DFT results

With GGA-PBE, we obtain for ZrPbO3 [P4mm] a density of 7.734 g cm⁻³, an average distance from each atom to its closest neighbor of 2.141 Å, a cell length a of 4.151 Å, a cell length c of 4.316 Å and a minimum distance from Pb to any other atom of 2.566 Å. In the lab, ZrPbO3 (Pbam) shows a density of 8.3 g/cm³.

With GGA-PBE, we obtain for HfVSi2 [Pmmm] a density of 7.738 g cm⁻³, an average distance from each atom to its closest neighbor of 2.635 Å, a cell length a of 3.602 Å, a cell parameter along the b axis of 3.846 Å, a cell length c of 4.424 Å and an average Hf-site bond length (12 nearest neighbors) of 2.806 Å.

Calculations on NbSi2C3 [P3m1] with GGA-PBEsol yield a density of 4.432 g cm⁻³, an average distance from each atom to its closest neighbor of 1.929 Å, a cell length a of 3.156 Å, a cell length c of 16.08 Å and an average Nb-site bond length (4 nearest neighbors) of 2.065 Å.

Calculations on GaAlBAs3 [P63mc] with PBE+D3(BJ) yield a density of 5.152 g cm⁻³, an average distance from each atom to its closest neighbor of 2.303 Å, a cell length a of 3.516 Å, a cell length c of 20.00 Å and an average As-site bond length (3 nearest neighbors) of 2.363 Å.

With GGA-PBEsol, we obtain for NiSrBaAsO6 [F-43m] a density of 6.522 g cm⁻³, an average distance from each atom to its closest neighbor of 2.069 Å, a cell length a of 7.736 Å and an average As-site bond length (6 nearest neighbors) of 1.892 Å.

Calculations on MoAs2 [I4/mmm] with PBE+D3(BJ) yield a density of 8.670 g cm⁻³, an average distance from each atom to its closest neighbor of 2.732 Å, a cell length a of 3.343 Å, a cell length c of 8.423 Å and an average Mo-site bond length (8 nearest neighbors) of 2.732 Å.

Calculations on VTa3O10 [Pm] with GGA-PBE yield a density of 6.510 g cm⁻³, an average distance from each atom to its closest neighbor of 1.857 Å, a cell length a of 3.928 Å, a cell parameter along the b axis of 3.817 Å, a cell length c of 12.82 Å and an angle between the a and c axes of the conventional cell of 90.09 deg.

With GGA-PBE, we obtain for Pd3Fe2 [I4/mmm] a density of 9.900 g cm⁻³, an average distance from each atom to its closest neighbor of 2.608 Å, a cell length a of 3.174 Å, a cell length c of 14.35 Å and an average Pd-site bond length (first coordination sphere) of 2.813 Å.

Calculations on BiPb2 [P6/mmm] with GGA-PBE yield a density of 10.77 g cm⁻³, an average distance from each atom to its closest neighbor of 3.333 Å, a cell length a of 5.671 Å, a cell length c of 3.450 Å and an average Pb-site bond length (11 nearest neighbors) of 3.539 Å.

Calculations on tetragonal TcTlO4 with GGA-PBEsol yield a density of 5.808 g cm⁻³, an average distance from each atom to its closest neighbor of 1.902 Å, a cell length a of 5.726 Å, a cell length c of 12.77 Å and an average Tl-site bond length (8 nearest neighbors) of 2.863 Å.

With GGA-PBE, we obtain for HfGeO4 [I-4m2] a density of 6.913 g cm⁻³, an average distance from each atom to its closest neighbor of 1.950 Å, a cell length a of 3.852 Å, a cell length c of 10.20 Å and an average Ge-site bond length (6 nearest neighbors) of 1.948 Å.

Calculations on ordered Ge2.5Sn0.5N4 [Pm] with GGA-PBE yield a density of 5.263 g cm⁻³, an average distance from each atom to its closest neighbor of 1.866 Å, a cell length a of 8.192 Å, a cell parameter along the b axis of 3.168 Å, a cell length c of 8.278 Å and an angle between the a and c axes of the conventional cell of 119.3 deg.

With rev-vdW-DF2, we obtain for WTe3O12 [Pmm2] a density of 6.588 g cm⁻³, an average distance from each atom to its closest neighbor of 1.887 Å, a cell length a of 3.781 Å, a cell parameter along the b axis of 3.863 Å, a cell length c of 13.09 Å and an average Te-site bond length (5 nearest neighbors) of 1.959 Å.

Calculations on VTaZrTi [Pmm2] with GGA-PBEsol yield a density of 8.977 g cm⁻³, an average distance from each atom to its closest neighbor of 2.769 Å, a cell length a of 3.289 Å, a cell parameter along the b axis of 4.435 Å, a cell length c of 4.705 Å and an average Ti-site bond length (14 nearest neighbors) of 3.011 Å.

With GGA-PBE, we obtain for MgMnO2 [Cm] a density of 3.658 g cm⁻³, an average distance from each atom to its closest neighbor of 1.993 Å, a cell length a of 5.638 Å, a cell parameter along the b axis of 3.331 Å, a cell length c of 5.377 Å and an angle between the a and c axes of the conventional cell of 90.30 deg.

With PBE+D3(BJ), we obtain for HgZnPI [P3m1] a density of 6.435 g cm⁻³, an average distance from each atom to its closest neighbor of 2.547 Å, a cell length a of 4.089 Å, a cell length c of 7.553 Å and an average P-site bond length (4 nearest neighbors) of 2.383 Å.